DFT results

| Compound | Case | Functional | Remark | Conduction band minimum below the vacuum level [eV] |
|---|---|---|---|---|
| BiSbTe3 | sheet, +0.8% biaxial strain in its plane | DFT-PBEsol | - | 4.52 |
| SnZnPCl | nanosheet | DFT-PBEsol | doubtful | 4.38 |
| AsSbSeTe2 | nanosheet | DFT-PBEsol | doubtful | 4.16 |
| BiSbSe2Te | sheet | DFT-PBEsol | - | 4.76 |